ordered Sn0.5Ge2Si0.5N4 (space group Pm); HSE06@PBE; theoretical smallest valence-to-conduction band gap at the same k-point: 3.358 eV
BiInF6 (space group R-3); HSE06@PBE; theoretical smallest valence-to-conduction band gap at the same k-point: 6.021 eV
RbUO3Cl (space group P21/m), +3% uniaxial strain along [100]; SOGGA11-X; theoretical smallest valence-to-conduction band gap at the same k-point: 6.244 eV
antiperovskite Ca3SnO (space group Pm-3m), at 1 GPa; mBEEF; theoretical smallest valence-to-conduction band gap at the same k-point: 0.259 eV
γ-CuI (space group F-43m); PBE0; theoretical smallest valence-to-conduction band gap at the same k-point: 2.736 eV [expt.: band gap 3.1 eV (γ, direct)]
ZrPtS4 (space group P2/m), +1% uniaxial strain along [001]; HSE06+D3; theoretical smallest valence-to-conduction band gap at the same k-point: 1.885 eV; direction-averaged hole mass m_h (harmonic mean): 0.587 m₀; E_strained − E_unstrained: 0.522 meV/atom; uniaxial tensile stress (negative in compression): 0.875 GPa
MgPbSn2Se4 (space group P2/m); DFT-HSE06; theoretical smallest valence-to-conduction band gap at the same k-point: 0.173 eV
Pb2OF2 (space group P42/nmc); PBE0@PBE; theoretical smallest valence-to-conduction band gap at the same k-point: 4.796 eV
Y2SiWO8 (space group I-4); DFT-HSE06; theoretical smallest valence-to-conduction band gap at the same k-point: 4.595 eV
Ba2MgS2Br2 (space group I4/mmm), +3.6% biaxial strain in the (001) plane, other dimensions held; DFT-HSE06; theoretical smallest valence-to-conduction band gap at the same k-point: 3.862 eV; E_strained − E_unstrained: 20.77 meV/atom; ⟨σ_∥⟩ (tension positive): 2.956 GPa
La2Hf2O5Se2 (space group I4/mmm), -0.75% biaxial strain in the (001) plane; HSE03; theoretical smallest valence-to-conduction band gap at the same k-point: 2.517 eV
MgCdZn4Se6 (space group P3m1); DFT-r2SCAN; theoretical smallest valence-to-conduction band gap at the same k-point: 1.544 eV
C9H5N (space group P-1), at 2 GPa; non-SCC DFTB+LJ (tight binding); theoretical smallest valence-to-conduction band gap at the same k-point: 3.838 eV
ordered Li3As0.5Sb0.5 (space group P-6m2); WC; theoretical smallest valence-to-conduction band gap at the same k-point: 1.544 eV
KAuCdS2 (space group P2/c); PBEsol+D3(BJ); theoretical smallest valence-to-conduction band gap at the same k-point: 2.373 eV
UH2O4 (space group Cmce); DSH; theoretical smallest valence-to-conduction band gap at the same k-point: 5.968 eV